Mg3Sc4Ru (space group P4/mmm), (110) surface, 9.1 Å film; PET-OMat-S (machine-learned potential); surface energy per unit area 1.12 J/m^2
Hf4ZrS10 (space group P-3m1); HSE06+D3(BJ); calculated largest Eg near the Fermi energy 1.439 eV; calculated E_gap (HOMO-LUMO) 1.439 eV